We ran LAK on r²SCAN geometries on interstitial H (charge 0; as H on metal; nearest metals Zn at 1.7 Å, In at 2.1 Å, In at 2.7 Å, In at 3.1 Å and Ga at 3.3 Å) in non-crystalline InGaZnO4 (remark: not checked against measurements; a learned potential made the glass; the structure isn't a minimum in HSE06; this form is never the stable one in HSE06) and found that its root-mean-square width of the entire electron spin resonance spectrum arising from indium, gallium and hydrogen hyperfine interactions is 24.4 mT, its standard deviation of the full EPR spectrum due to In, Ga and H hyperfine splittings excluding the largest-contributing nucleus is 18.4 mT and its participation ratio P of the spin distribution (~170-atom cell, whole cell = 1) is 0.042.